- Ca<sub>3</sub>CdO<sub>2</sub>S<sub>2</sub> (space group Pmm2): r2SCAN+D4 (remark: doubtful: it includes the strain energy of another functional's geometry) enthalpy of mixing ΔH<sub>mix</sub> from the Pmmn end members Ca<sub>2</sub>OS and Cd<sub>2</sub>OS -16.00 meV atom⁻¹